Calculated properties

Compound & Space group & Case & Functional & Remark & Result \\
\hline
amorphous HfO2 (6.7 F nm⁻²) & - & reaction Hf(CH3)* + F* + CH4(g) → Hf(CH3)2* + HF(g) at a top Hf atom (originally bonded to 5 F and 1 O), 1.19 nm² surface cell & r2SCAN+rVV10 & not checked against measurements; a state may be metastable; one patch of a glass that a learned potential made; the surface is metastable, as it has a lower form & energy change on ligand uptake 2.76 eV \\
gas-phase reaction Si(NEt2)4 → Si(NHEt)(NEt2)3 + C2H4 & - & - & PBE0-D3(BJ) & not checked against measurements & ΔH_rxn at 298 K 82.6 kJ mol⁻¹; molar reaction entropy Δ_rS_m at 298 K and 1 bar 194 J/(mol K) \\
(2×1)-reconstructed Ge(100) surface with each dimer capped by one OH and one H and all OH on the same side of the row & - & band of the umbrella of CH3 bonded to N (6 modes per cell) at the reacting site after the step O-H* + Hf(NMe2)4 → O-Hf(NMe2)3* + HNMe2, cell area 1.3 nm² & r2SCAN+rVV10 & the product may have lower forms & ω_harm (lowest mode of the band) 1421 1/cm; position of the band's highest-lying mode in the harmonic approximation 1456 1/cm \\
3C-silicon carbide & F-43m & In replacing C & r2SCAN & - & minimum In–Si interatomic distance in charge state +4 2.38 Å; In off-site displacement, q = +4 0.15 Å; minimum In–Si interatomic distance in charge state 0 2.29 Å; In off-site displacement, q = 0 0.04 Å; minimum In–Si interatomic distance in charge state -1 2.25 Å; In off-site displacement, q = -1 0.01 Å \\
sapphire (alumina) & - & Os replacing Al, net magnetization 3 μB (q = +2), 2 μB (q = +1) & HISS & this method missed its lab check & (2+/+) CTL above the VBM 2.68 eV; (2+/+) CTL below the CBM 6.76 eV \\
free pair of neutral hafnium and iridium atoms & - & lowest potential curve found, separated-atom asymptote set to zero & scalar-relativistic LDA & not checked against measurements & interaction energy at a separation of 1 Å 266.9 eV \\
4H-SiC (space group P6₃mc) with 1.56% of the C atoms replaced by P (7.6×10²⁰ cm⁻³) & - & neutral dopants periodically arranged on hexagonal sites (4 Si neighbors, symmetry 3m), undoped lattice constants from r2SCAN, SOC omitted & r2SCAN & the same calculation in HSE06 missed its lab check; another form is close in energy, and other methods may prefer it & electron optical mass (pristine host, rigid-band model, same carrier concentration) 0.420 mₑ; ħω_p (unscreened, undoped host in the RBA, equal electron density) 1.57 eV \\
WClBr⁻ + Cl dissociation channel of isolated WCl2Br⁻ & - & - & ωB97M-V//ωB97X-D3(BJ) & not checked against measurements; a ground state's spin is unsure & fragmentation energy at 0 K 4.51 eV \\
hydrolysis of the Si–N bond in the silicon nitride cluster model Si(NH2)2(OH)-NHSiH3 by water in aqueous solution & - & neat H₂O, associative path, 3 added explicit H₂O & ωB97M-V/C-PCM//B3LYP-D4 & this method missed its lab check; the change with temperature is unreliable; ωB97M-V's Si-N barriers are far below those from measured etch rates & log10 of the Eyring rate constant per bond (s⁻¹) in pure water at 80 °C 1.2; log10 of the Eyring rate constant per bond (s⁻¹) in pure water at 160 °C 2.0 \\
amorphous oxide of Ga and Zn in the atomic ratio 1:5 & - & Ga atom (bonded to 4 O; 3.13 Å from the defect) at interstitial H (charge -1; as H on metal; nearest metals Ga at 1.6 Å, Zn at 2.0 Å, Zn at 2.8 Å, Zn at 2.9 Å and Zn at 3.1 Å) & r2SCAN & such values missed their lab check; a learned potential made the glass; usually not the lowest form at this charge; includes a lasting rearrangement of the glass & nuclear quadrupole coupling constant C_Q of ⁷¹Ga -19.2 MHz; η (EFG) 0.32 \\
wurtzite GaN with 8.33% Ca and 8.33% Hf on the cation sublattice & - & (0001) epitaxial film, -2% biaxial strain, alloy modeled by one Ga40Ca4Hf4N48 SQS & r2SCAN+rVV10 & not checked against measurements & stiffened longitudinal acoustic velocity along c 7.33 km/s \\
[Fe(C2H3O2)(H2O)5]+ in water & - & octahedral, quintet, ligand bound by 1 carboxyl O; ligand, in any protonation state: acetate & B3LYP-D4/C-PCM with 12 explicit outer waters & - & ⟨r(Fe–O_carboxyl)⟩ 2.082 Å; average iron–water bond length 2.193 Å; number of H-bonds donated to outer-shell waters 9; hydrogen-bond number NHB (donor: outer waters, acceptor: solute) 5 \\
polar orthorhombic (Pca21) HfO2 with Gd on 12.5% of the cation sites, Ce on 6.25% of the cation sites and compensating vacancies on 3.12% of the O sites & - & stress-free, one quasi-random Hf26Gd4Ce2O62 cell & r2SCAN+rVV10 & the polar phase is strongly distorted & average QTAIM atomic charge of Gd 2.20 e; average QTAIM atomic charge of Hf 2.73 e; average QTAIM atomic charge of Ce 2.41 e; average QTAIM atomic charge of O -1.36 e \\
amorphous In-Ga-Zn-O (In:Ga:Zn = 3:1:1) & - & O atom (bonded to 2 Ga and 1 Zn; 3.70 Å from the defect) at interstitial H (charge -1; as a hydroxyl; nearest metals Ga at 2.5 Å, In at 2.7 Å, In at 3.0 Å, In at 3.0 Å and In at 3.3 Å) & r2SCAN & such values missed their lab check; a learned potential made the glass; it may ionize in a larger cell; metals trap two of the electrons, and in HSE06 such forms are almost never as stable as charge +1; includes a lasting rearrangement of the glass & C_Q(¹⁷O) 4.86 MHz; η (EFG) 0.46 \\
Si-rich hydrogenated amorphous silicon nitride (a-SiN:H, 13 at.% H, Si52N56H16 supercell) & - & reaction Si-N + HF → Si-F + H-N of one molecule with one Si-N bond, single site chosen for low TS energy: bond length 1.75 Å, attacked Si bound to 3 N and 1 Si, leaving N bound to 3 Si, Si–N–Si angles of 113° and 116° to the reacting bond & PBE0-D3(BJ) on r2SCAN+rVV10 geometries & barely checked against measurements; the glass is a bond-switching model; probably about 0.2 eV too low, to judge by coupled cluster on molecules; the attacked bond doesn't fully break & transition-state energy relative to the gas-phase molecule and pristine glass -0.24 eV; reaction barrier measured from the molecule's most stable state beside the bond 0.45 eV \\
InRhY & P-62m & r²SCAN geometry & r2SCAN + Boltzmann transport with a constant mean free path & not checked against measurements & transverse ordinary magnetoresistance Δρ/ρ0 (three-axis mean, B × mean free path = 100 T·nm) 3.3 %; transverse ordinary magnetoresistance Δρ/ρ0 (three-axis mean, B × mean free path = 1000 T·nm) 58 %; three-axis-averaged longitudinal orbital magnetoresistance at Bλ = 100 T·nm 2.1 %; three-axis-averaged longitudinal orbital magnetoresistance at Bλ = 1000 T·nm 31 % \\
reaction Ru(tmm)* + O* → Ru* + CH2C(CH2)CH2O* on Ru(10-15) & - & tmm: trimethylenemethane & r2SCAN+rVV10//rev-vdW-DF2 & the same calculation in rev-vdW-DF2 missed its lab check; only an estimate, as no saddle converged & transition-state energy relative to the separately adsorbed reactants 2.45 eV \\
hydrogenated amorphous silicon carbide (SiC:H) with 42% H (modelled as Si40C44H60) & - & one NO molecule & transition-state theory on r2SCAN+rVV10 & not checked against measurements; the glass is a bond-switching model; the search can miss sites where the gas takes an electron or reacts; for the intact gas, which may also react with the glass; uncertain by an order of magnitude or more; a real film may be far more permeable; in some cells the gas is partly an ion, which semilocal DFT favours, or the barrier is only a lower bound for its path, or a lower path may be missing, or what the saddle joins is unconfirmed, or the top is approximate, as no saddle converged & median log10 gas permeability over 5 cells (mol·m⁻¹·s⁻¹·Pa⁻¹, dilute limit, 25 °C) -38.1; median log10 gas permeability over 5 cells (mol·m⁻¹·s⁻¹·Pa⁻¹, dilute limit, 200 °C) -29.9; median log10 gas permeability over 5 cells (mol·m⁻¹·s⁻¹·Pa⁻¹, dilute limit, 400 °C) -25.7 \\
second transition state in the aqueous cleavage of the Si-N bond of SiH3-NHSiH3 (a cluster model of hydrogen-rich nitride or polysilazane) by water (helped by H3PO4) & - & 3 further explicit waters, etchant at 1 mol/L, associative path; at this point: Si-N breaks and H transfer & B3LYP-D4/C-PCM & - & Si–N distance to the leaving group 2.200 Å; modulus of the imaginary frequency ωi 644 1/cm \\
amorphous oxide of In and Ga in the atomic ratio 3:1 & - & O atom (neighbours In at 2.11 Å (which has 4 O), In at 2.19 Å (6 O), In at 2.27 Å (6 O), In at 2.45 Å (5 O); 2.59 Å from the defect) at an O vacancy (charge +2; the missing O was bonded to 3 In; nearest metals In at 2.3 Å, In at 2.5 Å, In at 2.6 Å, In at 2.6 Å and Ga at 3.5 Å), smeared by 1 eV, energy axis anchored to the peak position measured for ZnO & r2SCAN with half a core hole & not checked against measurements; a learned potential made the glass & O K-edge XANES peak height (absolute cross section, peak 1 of 4) 1.07 Mb; oxygen K-edge photoabsorption cross section at peak 2 of 4 0.81 Mb; absolute height of the 3rd of 4 oxygen K-edge absorption peaks 0.79 Mb; O K-edge XAS peak cross-section (peak 4 of 4) 0.35 Mb \\
gas-phase reaction NbF4(NH2) → NbF4 + NH2 & - & - & PBE0-D3(BJ) & - & Nb-N bond distance to the departing ligand in the reactant complex 1.936 Å; total Wiberg-Mayer bond index to the leaving ligand 1.14; relaxed force constant (1/compliance constant) of the scissile bond 405 N/m; Bader fragment charge of the leaving ligand before dissociation -0.41 e; electronic dissociation energy to unrelaxed fragments 405 kJ mol⁻¹ \\
aqueous cleavage of the Si-Cl bond of Si(OSiH3)2(OH)-Cl (a cluster model of SiO2 with leftover Cl) by HF & - & 3 additional explicit water molecules, 1 M etchant, associative mechanism & PBE0-D3(BJ)/SMD//B3LYP-D4 & this method missed its lab check; the change with temperature is unreliable & log10 of the Eyring rate constant per bond (s⁻¹) at 80 °C and 1 M etchant 4.0 \\
C segregated at the Σ3 (112)[1-10] symmetric tilt grain boundary in fcc Cu & - & ground-state solute position, one solute per 0.63 nm² of boundary & r2SCAN & - & minimum C-Cu distance from the solute 1.98 Å; Q_Bader(C solute) -1.03 e; Voronoi cell volume of the C solute 7.3 Å³ \\
substitutional Zn on one Si site 5.1 Å below the Si-terminated PtSi(011) surface & - & indices refer to a cell with b < a < c & rev-vdW-DF2 & - & Zn height above the topmost atoms of the clean surface -5.10 Å; off-centre displacement of the zinc atom 0.06 Å; shortest Zn–Pt distance 2.55 Å; shortest Zn–Si distance 2.86 Å; Bader charge on Zn 0.50 e; Δr_max (host atoms) 0.14 Å \\
Si (silicon) & - & Cr at an interstitial site, net magnetization 5 μB (q = +1), 4 μB (q = 0) & HSE06 & one charge would lose its carrier to a band; depends on the cell's size; such energies were too low in their lab check & vertical luminescence energy for valence-band hole capture, initial defect charge 0 1.13 eV \\
a-InGaZnO4 obtained at a quenching rate of 3 K ps⁻¹ & - & Zn atom (bonded to 4 O at 1.92 to 1.98 Å), defect-free, melt-quenched sample 1 & r2SCAN with semicore states & such values missed their lab check; a learned potential made the glass & C_Q (e²qQ/h) of ⁶⁷Zn -16.1 MHz \\
gaseous GeI3⁺ & - & singlet, cation of: triiodogermyl radical & ωB97X-D3(BJ) & - & zero point energy (ZPE) 0.070 eV \\
bare (100) face of TiN & - & tricarbonyl(1,3-cyclohexadiene)ruthenium adsorbed on a full inhibitor layer of acetic acid (bound by AcOH → C2H3O2* + ½ H2; 5.6 per nm²), surface cell area 1.78 nm², p = 10 Pa & transition-state theory on optB88-vdW//r2SCAN+rVV10 & not checked against measurements; its electronic state is in doubt; with estimated vibrations & log10 of the equilibrium fractional coverage of the molecular (non-dissociated) precursor state at 250 °C, ignoring its reactions -9.8 \\
B-tantalum pentoxide & - & P replacing O, Wyckoff position 8f, coordinated by 2 Ta at 1.92 Å on average & r2SCAN with HSE06 band edges & such peaks were too low in GaN; this method missed its lab check on levels & luminescence peak if a centre of charge -1 captures a hole radiatively 2.47 eV \\
the first transition state in the aqueous cleavage of the Si-Si bond of Si(SiH3)(SnH3)(OH)-SiH3 (a cluster model of SiGeSn) by OH⁻ & - & 3 further explicit waters, etchant at 1 mol/L, associative path; at this point: Si-O forms and H transfer & B3LYP-D4/C-PCM & - & internuclear distance of the scissile Si–Si bond to the leaving group 2.339 Å; modulus of the imaginary frequency ωi 668 1/cm; incipient Si–O bond length 2.749 Å; angle between the incoming and leaving groups at the reaction center 73 ° \\
Ce-substituted Pca2₁ Hf0.25Zr0.75O2, 6.25% of cation sites & - & stress-free, one Zr23Hf7Ce2O64 SQS, monodomain, 1 = long axis, 3 = polarization direction with fluorite as the nonpolar reference & r2SCAN & not checked against measurements & piezoelectric stress coefficient e33 -1.52 C/m²; piezoelectric stress coefficient e31 -1.88 C/m²; piezoelectric stress coefficient e32 -1.80 C/m²; piezoelectric stress coefficient e15 -0.27 C/m²; piezoelectric stress coefficient e24 0.70 C/m² \\
wurtzite AlN with Mg on 12.5% of the cation sites and Hf on 12.5% of the cation sites, with the dopants filling adjacent basal planes in turn & - & stress-free, Al36Mg6Hf6N48 cell & r2SCAN+rVV10 & - & average Born dynamical charge of Mg transverse to the c axis 1.92 e; mean Born effective charge of magnesium parallel to the c axis 1.69 e; average Born dynamical charge of Al transverse to the c axis 2.55 e; mean Born effective charge of aluminum parallel to the c axis 2.81 e; average Born dynamical charge of Hf transverse to the c axis 3.61 e; mean Born effective charge of hafnium parallel to the c axis 3.23 e \\